Computed values

vdW-DF-cx predicts that LiFe$_2$SiP (I4mm) has a density of states within about 0.2 eV of the Fermi level of 0.550 states/eV per atom. DFT (LDA) predicts that Cu$_3$Al (Imm2) (fixed Ag$_3$Al cell) has a density of states within about 0.2 eV of the Fermi level of 0.358 states/eV per atom and a mean Fermi velocity of 8.607 10⁵ m/s.